First-principles data

We ran r²SCAN molecular dynamics on one impact of a neutral 25 eV Ar atom on α-cristobalite SiO2(101) with 4.9 OCH3 per nm² (incident along the normal, on a line that passes 2.00 Å from H 1.9 Å above the top and 1.51 Å from H 0.6 Å above the top, slab at 0 K, depths below the host's highest atom, negative above it) (remark: one trajectory, not a mean) and found that its distance from the projectile to its nearest atom (at 292.7 fs) is 2.72 Å.
We ran DFT (r2SCAN) on ZnO (space group P63mc, #186) (WZ, [0001] compression, other σij = 0) and found that its strain energy (at 0.8% compressive strain) is 0.3 meV/atom, its strain energy (at 2% compressive strain) is 2.1 meV/atom, its strain energy (at 4% compressive strain) is 8.0 meV/atom, its strain energy (at 6% compressive strain) is 16.9 meV/atom, its strain energy (at 8% compressive strain) is 27.9 meV/atom and its strain energy (at 8.8% compressive strain) is 32.6 meV/atom.
We ran DFT (r2SCAN) on TaN (space group P-62m, #189) (ε phase, tension parallel to [0001] under uniaxial-stress conditions) (remark: past the first instability in r2SCAN) and found that its volume change (at 35% tensile strain) is 23.2 %, its volume change (at 37.5% tensile strain) is 24.7 % and its volume change (at 40% tensile strain) is 26.2 %.
We ran LAK ΔSCF on r²SCAN geometries on a hydroxyl's O at interstitial H (charge +1) in amorphous indium zinc oxide with an atomic In:Zn ratio of 2:1 (remark: a learned potential made the glass; some sites aren't minima in HSE06; some sites include a lasting rearrangement of the glass) and found that its scatter (1σ) of the core-level O 1s binding-energy shift (over 32 sites) is 0.34 eV.
When the abstraction Al(C2H5)3(g) + CF3(g) → Al(CH3CH)(C2H5)2(g) + CHF3(g) is calculated with ωB97X-D3(BJ), the reaction entropy at 298 K and 1 bar is 5.0 J/(mol K) and the zero-point contribution to the reaction enthalpy is 1.8 kJ/mol.
We ran hybrid DFT (HSE06) on silver replacing lanthanum in cubic La2O3 (24d site, 6-fold O coordination, mean distance 2.45 Å) (remark: this charge state isn't settled) and found that its distance from the Ag atom to its nearest neighbour, O (charge -2) is 2.26 Å, its displacement of the Ag atom from the lattice site (charge -2) is 0.82 Å, its distance from the Ag atom to its nearest neighbour, O (charge -4) is 2.53 Å and its displacement of the Ag atom from the lattice site (charge -4) is 1.29 Å.
We ran transition-state theory with Eckart tunneling on r²SCAN-D4//ωB97X-D3(BJ) on the gas-phase reaction HfCpCl3 + SiH3NHSiH3 → Hf(N(SiH3)2)Cl3 + CpH (second reactant: a molecular model of an imide bridge; surface modeled: silicon nitride) (remark: not checked against measurements; another of the model's groups binds in the highest saddle, which may lie too low) and found that its log10 of the rate constant in cm³ molecule⁻¹ s⁻¹ (200 °C, high-pressure limit) is -27.7.
When an adatom of Zn on free-standing monolayer 2H-WSe2 is calculated with rev-vdW-DF2, the most stable charge with Fermi level in mid gap is 0.00 e.
When Zn at the Σ11 (113)[1-10] symmetric tilt grain boundary in bcc Mo (substituting for Mo, 3.04 solute atoms per nm²) is calculated with PBEsol + Landauer transport (remark: the same calculation in r2SCAN missed its lab check on pure metals' clean boundaries; may not be converged), the specific resistance added to the clean boundary's is 0.277 fΩ m², the specific resistance is 1.09 fΩ m², the mean electron reflection probability is 57.9 % and the Landauer conductance per area is 0.5295 ×10¹⁵ S/m².
When an O atom (bonded to 2 In and 2 Zn at 2.06 to 2.17 Å) in In-Ga-Zn oxide (amorphous, 2:1:3 metal atomic ratio) (quenched sample no. 7, free of defects) is calculated with r²SCAN with semicore states (remark: such values missed their lab check; a learned potential made the glass), the quadrupole coupling C_Q of ¹⁷O is 3.36 MHz.
When NbN (space group Fm-3m, #225) ((110)[1-10] shear superimposed on a constant hydrostatic tensile stress of 2 GPa, other stress components relaxed, stress and strain relative to the hydrostatic state) is calculated with DFT (r2SCAN) (remark: in r2SCAN the structure is unstable, or nearly so, even before it's strained), the strain enthalpy (at 21% shear strain) is 254.2 meV/atom.
We ran binary-encounter-Bethe (BEB) theory on Hartree-Fock orbitals with an ωB97M-V threshold on gaseous IrCl(CO)3 (name: tricarbonylchloroiridium) (remark: not checked against measurements) and found that its total electron-impact ionization cross section at 10 eV is 0.118 Å².
We ran DFT (r2SCAN) on the substitutional Mn-P pair (both on Cu sites) in Cu (space group Fm-3m, #225) (separated by 2.56 Å, their lattice sites by 2.53 Å, 4 host atoms adjacent to both, 108-site supercell) and found that its magnetic moment of Mn is 3.86 μB and its magnetic moment of P is 0.01 μB.
When an O atom (bonded to 2 In and 1 Ga; 3.40 Å from the defect) at interstitial H (charge -1; as H on metal; nearest metals Ga at 1.5 Å, In at 2.3 Å, Ga at 3.2 Å, In at 3.3 Å and Ga at 3.3 Å) in amorphous indium gallium oxide with an atomic In:Ga ratio of 1:1 is calculated with HSE06 on r²SCAN geometries (remark: such values missed their lab check; a learned potential made the glass; usually not the lowest form at this charge), the quadrupole coupling C_Q of ¹⁷O is 5.13 MHz.
We ran DFT (r2SCAN) on Zr at the Σ5 symmetric tilt grain boundary on the (310) plane with [001] tilt axis in fcc Rh (lowest-energy site, one solute atom per 0.91 nm²) and found that its shortest Zr-Rh distance from the solute is 2.73 Å, its Bader charge of the Zr solute is 1.81 e and its Voronoi volume of the Zr solute is 17.1 Å³.
We ran DFT (r2SCAN) on polar o-ZrO2 with 12.5% of the cations replaced by Ga and 3.12% of the O sites left vacant as compensation (epitaxial constraint: polar phase (111), biaxial strain +2%, orientation of lowest energy for this phase, 1 SQS, Zr28Ga4O62) (remark: not checked against measurements; the best-oriented polar phase is strongly distorted) and found that its shortest edge of the pseudocubic cell is 5.075 Å, its middle edge of the pseudocubic cell is 5.141 Å and its longest edge of the pseudocubic cell is 5.314 Å.
We ran rev-vdW-DF2 on the band of the bend of OH bonded to two Ga (one mode per cell) at the reacting site after the step O-GaMe2* + H2O → O-GaMe(OH)* + CH4 (earlier: GaMe3 binds at O-H and loses Me as CH4) on amorphous InGaZnO4 with 6.9 OH per nm² (1.2 nm² cell) (remark: not checked against measurements; one small patch, and a learned potential made the glass; the product may have lower forms) and found that its infrared intensity (per cell, field normal to the surface) is 25 km/mol.
We ran r²SCAN+rVV10 on the reaction Si3H8(g) → Si2H5* + SiH3* (dissociative adsorption) at two neighbouring top atoms (bare Si and bare Si) on otherwise H-passivated Si(111) surface (1.15 nm² surface cell) (remark: this method missed its lab check on barriers; a lower path may exist) and found that its activation barrier (from the adsorbed state) is 0.52 eV, its transition-state energy (relative to the separated reactants) is 0.13 eV, its reverse barrier is 2.96 eV and its overall barrier (largest rise from any state to a later one) is 0.52 eV.
We ran HSE06//r²SCAN+rVV10 on the removal of one surface atom as GaBr(g) on initially bare GaAs(110), after adsorbing 0.7 HBr per nm² (1.35 nm² cell) (remark: not checked against measurements; an upper bound) and found that its removal energy (at the easiest site found, with any ligands taken from the surface) is 2.41 eV.
When F diffusion along the coincidence interface of Ru(0001) with Si-terminated 3C-SiC(111) (matched at 4:3 surface cells, rotated by 30°, SiC strained by 1.4% and 1.4%) is calculated with RPBE (remark: the same calculation in r2SCAN missed its lab check; an idealized interface), the migration barrier of the interstitial F (along [2-1-10]) is 0.80 eV and the migration barrier of the interstitial F (along [01-10]) is 0.80 eV.
We ran DFT (r2SCAN) on an ordered alloy with Be on 1 of 16 Ge sites in Ge (space group Fd-3m) (neutral Ge15Be cell of symmetry R3m) and found that its mean lattice constant a (of the host's cell) is 5.623 Å.
We ran r²SCAN+rVV10 on a free-standing (001) slab of monoclinic (P21/c) HfO2 with 6 cation layers (2×1 cell, bare, doped with 1 N for O and 1 F for O per 53 Å² cell, dopants in the second cation layer) (remark: this method missed its lab check) and found that its segregation energy from the film's middle (negative if favorable) is -0.034 eV per N.
When an In atom (neighbours O at 2.07, 2.18, 2.18, 2.29 and 2.31 Å; H at 1.91 Å; nearest metal In at 3.16 Å; 1.91 Å from the defect) at an O vacancy holding two H (charge 0; as two H on metals; the missing O was bonded to 4 In; nearest metals In at 2.1 Å, In at 2.2 Å, In at 2.4 Å, In at 2.9 Å and In at 3.9 Å) in am-In2O3 is calculated with HSE06 ΔSCF on r²SCAN geometries (remark: not checked against measurements; a learned potential made the glass), the core-level In 3d binding-energy shift (relative to its element's mean in the defect-free film) is -0.16 eV.
We ran RPBE//rev-vdW-DF2 on adsorbed CFC(O)O on Ir(100) (remark: the same calculation in rev-vdW-DF2 missed its lab check) and found that its formation energy (against H2O(g), CH4(g), HF(g) and H2(g)) is 4.37 eV.
When the A-type step on the (111) surface of Pt (space group Fm-3m, #225) (vicinal model: unreconstructed (223), single-height steps, terrace width = 11.2 Å) is calculated with r²SCAN+rVV10 on rescaled PBEsol geometries (remark: such dipoles came out smaller than the few measured ones), the step dipole moment per period (positive if it lowers the work function) is 0.087 D.
We ran ωB97M-V/SMD//B3LYP-D4 on the first transition state in the aqueous oxidation of the Ge-Si bond of GeH2(OH)-SiH3 (a cluster model of SiGe) by peracetic acid with HF (3 further explicit waters, etchant at 1 mol/L, its parts already together, multistep oxidation; at this point: Si-O forms) and found that its Ge-Si Wiberg bond order (bond to the leaving group) is 0.95, its intrinsic atomic orbital charge on the central Ge is 0.63 e and its intrinsic atomic orbital charge on the leaving Si is 0.50 e.
We ran r²SCAN on HSE06 geometries on N on O's site next to N on O's site in ZrSiO4 (space group I41/amd) (charge -1, spin 1/2, about C1 symmetry, nucleus: Zr with 7 O at 2.13 to 2.30 Å and 1 N at 2.16 Å, 2.16 Å from the atom with the most spin) (remark: this charge is never the stable one) and found that its net spin on the atom (in its Voronoi cell) is -0.001 electrons.
We ran optB88-vdW//rev-vdW-DF2 on the surface reaction Pt(PF3)* ⟶ Pt* + PF3* over Si-terminated PtSi (011) (b < a < c) bearing 10.1 Si per nm² of precoverage (surface cell area 1.58 nm²) (remark: the same calculation in rev-vdW-DF2 missed its lab check on clean surfaces' barriers; the saddle has no imaginary mode on a rigid slab; it binds differently on the clean surface) and found that its energy of the transition state less that on the clean surface, both relative to the gas is -1.04 eV.
When an O atom (bonded to 1 In and 3 Zn; 3.30 Å from the defect) at an O vacancy (charge +2; the missing O was bonded to 2 In and 2 Zn; nearest metals Zn at 2.1 Å, Zn at 2.2 Å, In at 2.3 Å, In at 2.8 Å and In at 3.3 Å) in amorphous indium zinc oxide with an atomic In:Zn ratio of 1:1 is calculated with DFT (r2SCAN) (remark: not checked against measurements; a learned potential made the glass; without the cell's charged background, about 0.2 eV higher per unit of positive charge; with the core hole its sign may differ), the initial-state O 1s binding-energy shift (relative to its element's mean in the defect-free film) is 0.33 eV and the initial-state O 1s binding-energy shift (relative to the same atom without the defect) is 0.26 eV.
When gold replacing aluminum in YAl3N4 (space group Cm, #8) (ordered compound, not a random alloy, Wyckoff site 2a, 4 × N at d_avg = 1.96 Å) is calculated with r²SCAN with HSE06 band edges, the zero phonon line (electron capture at charge -1) is 2.02 eV, the relaxation energy (electron capture at charge -1) is 0.72 eV, the mean phonon energy (electron capture at charge -1) is 50 meV, the classical barrier to nonradiative capture (electron capture at charge -1) is 0.59 eV and the emission width at 300 K (electron capture at charge -1) is 0.52 eV.
When the homogeneous gas reaction in which WOF4 and GeH4 swap ligands to yield WH(O)F3 and GeH3F is calculated with ωB97M-V//ωB97X-D3(BJ) (remark: not checked against measurements), the reaction enthalpy at 298 K is 76.9 kJ/mol, the Gibbs energy of reaction at 100 °C and 1 bar is 65.6 kJ/mol, the Gibbs energy of reaction at 200 °C and 1 bar is 62.5 kJ/mol, the Gibbs energy of reaction at 300 °C and 1 bar is 59.4 kJ/mol and the Gibbs energy of reaction at 400 °C and 1 bar is 56.4 kJ/mol.
We ran rev-vdW-DF2 on the reaction Ni(CH2CHCH2)(Cp)* → Ni(cyclo[CCHCHCHCH])(CH2CHCH2)* + H* on Ni/Si-terminated NiSi(111) precovered with 4.3 I per nm² (surface cell area 1.16 nm²) (remark: this method missed its lab check on clean surfaces' barriers; the layer rearranges into a higher form than its reference, and a lower one may exist; the barrier may be too high, as the path starts above the reactants' lowest state) and found that its activation barrier from the adsorbed reactant is 0.92 eV.